Simulation summary

PET-OMat-S (machine-learned potential) predicts that VW₂Ge₃Si₃ [I4mm] has an elastic stiffness c44 of 148.0 GPa, a Poisson's ratio ν_H in the Hill approximation of 0.196, a longitudinal sound speed in the polycrystalline material of 6.167 km/s, a transverse sound velocity v_t of the polycrystalline aggregate of 3.792 km/s and a Debye characteristic temperature from elastic data of 513.4 K.

GGA-PBEsol predicts that Au₃Mg [Pm3̄m] has an elastic stiffness c44 of 38.94 GPa, a Poisson's ratio ν_H in the Hill approximation of 0.399, a longitudinal sound speed in the polycrystalline material of 3.396 km/s, a transverse sound velocity v_t of the polycrystalline aggregate of 1.394 km/s and a Debye characteristic temperature from elastic data of 183.0 K.